Simulation summary

LaPdZnGe2 (I-4m2)
functional: HSE06
calculated VBM–CBM gap: 0.00 eV

ordered FrBr0.75I0.25 (Cmmm)
functional: LDA
calculated VBM–CBM gap: 3.23 eV